Simulation summary

| Formula | Case | Functional | Remark | Result |
|---|---|---|---|---|
| sapphire (Al₂O₃) | (Hf_Al + Zr_Al) complex, charge -1, spin 1/2, about C1 symmetry, nucleus: O with 3 Al at 1.83 to 2.12 Å and 1 Hf at 2.12 Å, 3.29 Å from the atom with the most spin | DFT-HSE06 | - | isotropic ¹⁷O hyperfine coupling a -5.27 MHz; axial ¹⁷O hyperfine coupling b (A∥ = a + 2b) -4.03 MHz; quadrupole coupling eQVzz/h of ¹⁷O 2.72 MHz; field-gradient asymmetry η 0.57; net spin on the atom (in its Voronoi cell) 0.048 electrons; net s spin on the atom (in its PAW sphere) 0.001 electrons |
| monoclinic ZrO₂ | Hg_Zr, charge -1, spin 1/2, about C1 symmetry, nucleus: O with 3 Zr at 2.05 to 2.16 Å, 2.68 Å from the atom with the most spin | DD-PBE0 on HSE06 geometries | this charge is never the stable one | isotropic ¹⁷O hyperfine coupling a -3.48 MHz; axial ¹⁷O hyperfine coupling b (A∥ = a + 2b) -4.28 MHz; quadrupole coupling eQVzz/h of ¹⁷O -0.47 MHz; net spin on the atom (in its Voronoi cell) 0.025 electrons |